DFT results

Calculations on TiNbZn6 (P4/mmm) with DFT (r2SCAN) yield an occupation n_3d per Ti atom of 3.4, a normalized first moment of the occupied Ti 3d projected density of states about E<sub>F</sub> of -1.22 eV, an occupation n_4d per Nb atom of 5.4, a normalized first moment of the occupied Nb 4d projected density of states about E<sub>F</sub> of -1.65 eV, an occupation n_3d per Zn atom of 10 and a normalized first moment of the occupied Zn 3d projected density of states about E<sub>F</sub> of -7.18 eV.